DFT results

Pb₄MgS₅ (I4) | PET-OMAD-S (machine-learned potential) | volume 24.3 Å³ per atom
C7H7ClO4 (P-1), +4.5% biaxial strain in the (010) plane | r²SCAN+D4 | computed band gap 3.13 eV